Computed values

gaseous AlCl(OH), name: chloro(hydroxo)aluminium by r2SCAN-D4//ωB97X-D3(BJ) (remark: not checked against measurements) => vertical ionization energy 8.60 eV, adiabatic ionization energy 7.70 eV, vertical electron affinity 1.26 eV, adiabatic electron affinity 1.72 eV, anion vertical detachment energy 2.28 eV
Cl-doped (11-21)[1-100] symmetric tilt grain boundary in hcp Ru, substituting for Ru, 1.19 solute atoms per nm² by r2SCAN + Landauer transport (remark: this method missed its lab check on pure metals' clean boundaries) => specific resistance added to the clean boundary's 0.107 fΩ m², specific resistance 0.503 fΩ m², mean electron reflection probability 44.1 %, Landauer conductance per area 0.8766 ×10¹⁵ S/m²